Calculations on the reaction O-H* + Hf(NMe2)4 → O-Hf(NMe2)3* + HNMe2 (Hf(NMe2)4 = tetrakis(dimethylamido)hafnium) at a full inhibitor layer of 1,3-dimethylimidazol-2-ylidene (bound by IMe + H* → C5H9N2*; 0.8 per nm²) on a-HfO₂ slab with 6.7 surface OH per nm² (1.19 nm² cell, gas at 10 Pa) with transition-state theory on ωB97M-V//r²SCAN+rVV10 (remark: not checked against measurements; one patch of a glass that a learned potential made; with estimated vibrations) yield a log10 of the reverse rate constant in s⁻¹ (250 °C) of 2.1, a Arrhenius activation energy of desorption of the gaseous product (250 °C) of 1.00 eV, a log10 of the rate constant of desorption of the gaseous product in s⁻¹ (250 °C) of 9.6 and a log10 of the reaction probability per collision (250 °C) of 0.0.
With transition-state theory on r²SCAN+rVV10, we obtain for the reaction MoO2(acac)2 → C10H13MoO6* + H* (by C-H scission; MoO2(acac)2 = bis(acetylacetonato)dioxomolybdenum) on bare Mo(110) (1.54 nm² cell, gas at 10 Pa) (remark: this method missed its lab check on sticking probabilities; other bonds change too) a log10 of the reverse rate constant in s⁻¹ (250 °C) of 4.2 and a log10 of the reaction probability per collision (250 °C) of 0.0.